First-principles data

* Ag1 Sb2 Sr1 (P4/nmm, #129): r2SCAN+rVV10 ⟨V<sub>Bader</sub>⟩(Sr) 19.6 Å3, ⟨V<sub>Bader</sub>⟩(Ag) 21.0 Å3, ⟨V<sub>Bader</sub>⟩(Sb) 34.9 Å3
* BaAg2Se2 (I4/mmm): r2SCAN+rVV10 ⟨V<sub>Bader</sub>⟩(Ag) 19.5 Å3, ⟨V<sub>Bader</sub>⟩(Ba) 26.9 Å3, ⟨V<sub>Bader</sub>⟩(Se) 28.4 Å3
* Nb1 Sc1 Zn6 (P4/mmm, #123): r²SCAN ⟨V<sub>Bader</sub>⟩(Sc) 11.2 Å3, ⟨V<sub>Bader</sub>⟩(Nb) 16.0 Å3, ⟨V<sub>Bader</sub>⟩(Zn) 16.2 Å3
* titanium(III) oxyfluoride (Pmmn, #59): r2SCAN+U+rVV10 ⟨V<sub>Bader</sub>⟩(Ti) 8.4 Å3, ⟨V<sub>Bader</sub>⟩(O) 12.3 Å3, ⟨V<sub>Bader</sub>⟩(F) 13.1 Å3
* As1 Pd5 Y1 (P4/mmm, #123): r²SCAN ⟨V<sub>Bader</sub>⟩(Y) 13.1 Å3, ⟨V<sub>Bader</sub>⟩(Pd) 18.1 Å3, ⟨V<sub>Bader</sub>⟩(As) 14.7 Å3
* C3 S3 Sc2 Zr4 (C2/c, #15): r²SCAN ⟨V<sub>Bader</sub>⟩(Sc) 9.8 Å3, ⟨V<sub>Bader</sub>⟩(Zr) 12.7 Å3, ⟨V<sub>Bader</sub>⟩(C) 16.1 Å3, ⟨V<sub>Bader</sub>⟩(S) 22.1 Å3
* indium(III) chloride (C2/m, #12): r2SCAN+rVV10 ⟨V<sub>Bader</sub>⟩(In) 13.5 Å3, ⟨V<sub>Bader</sub>⟩(Cl) 30.4 Å3
* Li2 Pb2 S6 U1 (C2/m, #12): r2SCAN+rVV10 ⟨V<sub>Bader</sub>⟩(Li) 4.0 Å3, ⟨V<sub>Bader</sub>⟩(Pb) 24.4 Å3, ⟨V<sub>Bader</sub>⟩(U) 17.3 Å3, ⟨V<sub>Bader</sub>⟩(S) 31.8 Å3
* Mn2 Nb1 O12 V3 (Pm, #6): r2SCAN+U ⟨V<sub>Bader</sub>⟩(Mn) 10.1 Å3, ⟨V<sub>Bader</sub>⟩(Nb) 9.5 Å3, ⟨V<sub>Bader</sub>⟩(V) 6.6 Å3, ⟨V<sub>Bader</sub>⟩(O) 13.3 Å3
* Cu1 Pt2 Rh2 (C2/m, #12): r²SCAN ⟨V<sub>Bader</sub>⟩(Rh) 13.8 Å3, ⟨V<sub>Bader</sub>⟩(Pt) 16.0 Å3, ⟨V<sub>Bader</sub>⟩(Cu) 10.2 Å3
* Tl2ZnSiTe4 (I-42m): r2SCAN+rVV10 ⟨V<sub>Bader</sub>⟩(Tl) 28.4 Å3, ⟨V<sub>Bader</sub>⟩(Zn) 16.3 Å3, ⟨V<sub>Bader</sub>⟩(Si) 15.9 Å3, ⟨V<sub>Bader</sub>⟩(Te) 38.2 Å3
* Ca1 Ga2 Ni3 (P6/mmm, #191): r²SCAN ⟨V<sub>Bader</sub>⟩(Ca) 13.1 Å3, ⟨V<sub>Bader</sub>⟩(Ni) 15.5 Å3, ⟨V<sub>Bader</sub>⟩(Ga) 14.6 Å3
* Ni2 Sn1 U2 (P4/mbm, #127): r²SCAN ⟨V<sub>Bader</sub>⟩(U) 21.1 Å3, ⟨V<sub>Bader</sub>⟩(Ni) 16.0 Å3, ⟨V<sub>Bader</sub>⟩(Sn) 24.3 Å3
* Cr1 O9 Sb2 Sr3 (P-3m1, #164): r2SCAN+U ⟨V<sub>Bader</sub>⟩(Sr) 16.4 Å3, ⟨V<sub>Bader</sub>⟩(Cr) 7.8 Å3, ⟨V<sub>Bader</sub>⟩(Sb) 9.3 Å3, ⟨V<sub>Bader</sub>⟩(O) 13.2 Å3
* γ′-NbCo<sub>3</sub>: r²SCAN ⟨V<sub>Bader</sub>⟩(Nb) 12.0 Å3, ⟨V<sub>Bader</sub>⟩(Co) 11.8 Å3
* Mn3Ir (Cmcm): r²SCAN ⟨V<sub>Bader</sub>⟩(Mn) 11.7 Å3, ⟨V<sub>Bader</sub>⟩(Ir) 21.1 Å3
* Cs2PaAt6 (Fm-3m): r2SCAN+rVV10 ⟨V<sub>Bader</sub>⟩(Cs) 43.4 Å3, ⟨V<sub>Bader</sub>⟩(Pa) 23.2 Å3, ⟨V<sub>Bader</sub>⟩(At) 56.4 Å3
* Ag4Bi3InS8 (R-3m): r²SCAN ⟨V<sub>Bader</sub>⟩(Ag) 18.8 Å3, ⟨V<sub>Bader</sub>⟩(Bi) 21.4 Å3, ⟨V<sub>Bader</sub>⟩(In) 16.0 Å3, ⟨V<sub>Bader</sub>⟩(S) 23.9 Å3
* Co1 Hf1 Si3 (Cmmm, #65): r²SCAN ⟨V<sub>Bader</sub>⟩(Hf) 13.6 Å3, ⟨V<sub>Bader</sub>⟩(Co) 14.8 Å3, ⟨V<sub>Bader</sub>⟩(Si) 14.9 Å3
* Mo1 Nb2 Ta1 (P4/mmm, #123): r²SCAN ⟨V<sub>Bader</sub>⟩(Ta) 18.6 Å3, ⟨V<sub>Bader</sub>⟩(Nb) 16.1 Å3, ⟨V<sub>Bader</sub>⟩(Mo) 18.4 Å3
* Ga2 I6 Pb1 (R3, #146): r2SCAN+rVV10 ⟨V<sub>Bader</sub>⟩(Pb) 27.9 Å3, ⟨V<sub>Bader</sub>⟩(Ga) 17.5 Å3, ⟨V<sub>Bader</sub>⟩(I) 49.6 Å3
* La4 S7 Y1 (Cm, #8): r2SCAN+rVV10 ⟨V<sub>Bader</sub>⟩(La) 21.4 Å3, ⟨V<sub>Bader</sub>⟩(Y) 14.8 Å3, ⟨V<sub>Bader</sub>⟩(S) 29.9 Å3
* HgZnTe2 (Cm): r2SCAN+rVV10 ⟨V<sub>Bader</sub>⟩(Hg) 29.1 Å3, ⟨V<sub>Bader</sub>⟩(Zn) 17.2 Å3, ⟨V<sub>Bader</sub>⟩(Te) 39.2 Å3
* Cd1 Cu1 O2 Rb1 (P2/c, #13): r²SCAN ⟨V<sub>Bader</sub>⟩(Rb) 26.8 Å3, ⟨V<sub>Bader</sub>⟩(Cu) 15.8 Å3, ⟨V<sub>Bader</sub>⟩(Cd) 16.6 Å3, ⟨V<sub>Bader</sub>⟩(O) 16.3 Å3